DFT results

amorphous In-Zn oxide (In:Zn = 2:1), O atom (bonded to 3 In and 1 Zn; 3.87 Å from the defect) at an O vacancy (charge +2; the missing O was bonded to 4 In and 1 Zn; nearest metals Zn at 2.3 Å, In at 2.4 Å, In at 2.4 Å, In at 2.5 Å and In at 2.8 Å) by r²SCAN (remark: not checked against measurements; a learned potential made the glass; includes a lasting rearrangement of the glass; without the cell's charged background, about 0.2 eV higher per unit of positive charge; with the core hole its sign may differ) → O 1s BE shift (initial state only) vs. mean O BE of the defect-free film 0.69 eV, O 1s binding energy shift without final-state effects, relative to the same atom in the absence of the defect 0.51 eV
Ga-Zn-O in the amorphous phase (Ga:Zn at. ratio 5:1), O atom (bonded to 3 Ga; to 4 Ga without the defect; 3.05 Å from the defect) at an O vacancy (charge +2; the missing O was bonded to 3 Ga; nearest metals Ga at 1.6 Å, Ga at 2.2 Å, Ga at 2.6 Å, Ga at 3.3 Å and Ga at 3.4 Å) by r²SCAN (remark: not checked against measurements; a learned potential made the glass; includes a lasting rearrangement of the glass; without the cell's charged background, about 0.2 eV higher per unit of positive charge; with the core hole its sign may differ) → O 1s BE shift (initial state only) vs. mean O BE of the defect-free film 0.63 eV, O 1s binding energy shift without final-state effects, relative to the same atom in the absence of the defect -0.29 eV
zinc-blende Si0.5Ge0.5 (space group F-43m, no. 216), V_Si-Sn_Ge, an ordered alloy, charge -1, spin 1/2, about Cs symmetry, nucleus: Ge with 3 Si at 2.40 to 2.46 Å and 1 Sn at 2.94 Å, 3.75 Å from the atom with the most spin by PBEsol on HSE06 geometries (remark: sensitive to the k-mesh) → Voronoi atomic spin population ρ -0.003 electrons
densified amorphous SiO2, reaction Si-O + NH3 → Si-NH2 + H-O of one molecule with one Si-O bond, at one 1.62 Å bond picked as typical, with the attacked Si bonded to 4 O, and the leaving O to 2 Si at an angle of 137° to the bond by PBE0-D3(BJ) on r2SCAN+rVV10 geometries (remark: barely checked against measurements; the glass is a bond-switching model; other bonds change too; probably about 0.2 eV too low, to judge by coupled cluster on molecules; includes the molecule's move from another atom, where it may react more easily; the attacked bond doesn't fully break) → Ea (from the molecule's lowest state next to the bond) 2.41 eV
SeZn(1 1 1) (space group F-43m, no. 216), 19.6 Å slab with stepped termination, surface cell a = 8.02 Å, b = 8.02 Å, γ = 60° by r²SCAN (remark: may depend on the slab's thickness; may be a surface state) → IP (minimum of 2 distinct values) 5.34 eV, ionisation potential, upper of its 2 distinct values 5.63 eV
Re at the Σ5 (001) twist GB in fcc Rh, solute at the Rh site with the most free volume, 1 atom per 0.72 nm² by r²SCAN (remark: this method missed its lab check) → solute binding energy relative to a substitutional site in bulk Rh, negative if bound 0.52 eV
SnSSe (S/Sn/Se, bottom to top) atop monolayer ZrS2, AbC BaC stacking, site letters run upward, cations lowercase and anions uppercase, layers constrained to equal in-plane lattice constants by optB86b-vdW (remark: not checked against measurements) → E_VBM − E_vac (top side) -5.964 eV, vacuum-aligned CBM (top-side vacuum reference) -5.243 eV
gas-phase ligand-exchange reaction Sb(N(CH3)2)3 + Si2H6 → SbH(N(CH3)2)2 + CH3N(CH3)SiH2SiH3 by transition-state theory with Eckart tunneling on ωB97M-V//ωB97X-D3(BJ) (remark: not checked against measurements) → common logarithm of the limiting high-pressure reaction probability per collision at 100 °C -14.1, common logarithm of the limiting high-pressure reaction probability per collision at 200 °C -12.4, common logarithm of the limiting high-pressure reaction probability per collision at 300 °C -11.3, common logarithm of the limiting high-pressure reaction probability per collision at 400 °C -10.5
β-Si3N4(0001) functionalized with NH2 at 6.0/nm² and NH at 6.0/nm², band of the skeletal bend at C bonded to O and Ru (mixed with the skeletal bend at Ru bonded to six C and N; the higher in wavenumber of 2 such; one mode per cell) at the reacting site after the step Ru(chd)(CO)3 → Ru(chd)(CO)2* + CO (chd = 1,3-cyclohexadiene), cell covering 1.5 square nanometres by GGA-PBEsol (remark: such values missed their lab check in r2SCAN+rVV10; the product may have lower forms; less sure, as it couples to atoms that were held) → wave number (harmonic) 600 1/cm
zinc-blende GaAs (space group F-43m), Mn on Ga's site, charge -1, spin 5/2, about Td symmetry, nucleus: As with 4 Ga at 2.44 to 2.45 Å, 6.2 Å from the atom with the most spin, mean of 12 alike by HSE (remark: the isotropic part lacks core polarization; in a test radical the isotropic part was over 25% off the all-electron value) → isotropic hyperfine coupling to arsenic-75 3.64 MHz, ⁷⁵As dipolar hyperfine coupling A_dip (A∥ = A_iso + 2A_dip) 0.41 MHz
the transition state for diffusion of O into the Si-terminated TaSi2(10-12) surface, the most weakly bound atom of an adsorbed layer of 9.8 O atoms/nm² (10 per cell), with the others left on the surface, between its most stable site on the surface and that up to 2.15 Å deep by rev-vdW-DF2 (remark: a whole plane shifted sideways, so it may depend on the slab's size) → wavenumber ν̃ of the lower of two localised O modes across the path in a static lattice 332 1/cm, O local vibrational mode (LVM) frequency, higher of two normal to the migration path, host frozen 625 1/cm
S out-diffusion at Si-terminated NbSi2(10-12), 1.0 S/nm², most stable site at 2.15–4.3 Å depth → most stable site at depth ≤ 2.15 Å by rev-vdW-DF2 (remark: not checked against measurements; metastable, as a structure with a displaced host atom lies over 1 eV lower; the saddle leads to a state with a displaced host atom; not the effective barrier, as the route passes a lower minimum that would trap the atom) → energy of the saddle point relative to the starting site, without zero-point energy 0.10 eV
In-Zn-O in the amorphous phase (In:Zn at. ratio 1:3), O atom (bonded to 1 In and 2 Zn; to 1 In and 3 Zn without the defect; 2.84 Å from the defect) at interstitial H (charge -1; as H on metal; nearest metals Zn at 1.6 Å, Zn at 1.7 Å, In at 3.0 Å, Zn at 3.0 Å and In at 3.1 Å) by r²SCAN (remark: such values missed their lab check; a learned potential made the glass; the structure isn't a minimum in HSE06; usually not the lowest form at this charge; the sign means little, as η is near 1) → ¹⁷O quadrupole coupling constant (C_Q) 0.97 MHz, quadrupole asymmetry parameter η 0.95
amorphous In-Ga-Zn oxide (In:Ga:Zn = 3:1:2), O atom (bonded to 1 Ga and 2 Zn; 3.87 Å from the defect) at interstitial H (charge -1; as a hydroxyl; nearest metals Ga at 2.3 Å, Zn at 2.5 Å, In at 2.6 Å, In at 2.8 Å and Zn at 2.8 Å) by r²SCAN (remark: not checked against measurements; a learned potential made the glass; it may ionize in a larger cell; metals trap two of the electrons, and in HSE06 such forms are almost never as stable as charge +1; without the cell's charged background, about 0.2 eV higher per unit of positive charge; with the core hole its sign may differ) → O 1s BE shift (initial state only) vs. mean O BE of the defect-free film 0.20 eV, O 1s binding energy shift without final-state effects, relative to the same atom in the absence of the defect 0.10 eV
2H-WSe2 (P63/mmc) with a substitutional Cl_Se density of 6.7×10²⁰ cm⁻³ (2.08% of the Se sublattice), neutral dopants periodically arranged in the layered bulk, cell fixed to the undoped r2SCAN+rVV10 one, spin-orbit interaction omitted by LAK on r2SCAN+rVV10 geometries (remark: not checked against measurements) → undoped-host energy of the conduction valley 0.25 of the way from K toward H, measured from the CBM 0.262 eV, change on doping in the energy of the conduction valley at 0.25 of the way from K to H relative to the band edge 0.053 eV, energy of the K valence-band valley below the valence-band maximum in the undoped host 0.222 eV, doped-minus-undoped depth of the valence valley at K below the valence band edge -0.001 eV
Nb (space group Im-3m, no. 229), interstitial O at the 1/2⟨111⟩ edge dislocation, dislocation with b = 1/2⟨111⟩ lying along ⟨112⟩ in the (110) slip plane, defect–image distance 8.0 Å along the line by GGA-PBEsol → nearest-neighbor distance of O in the bulk 2.03 angstrom, Lowdin charge of O, bulk -0.52 e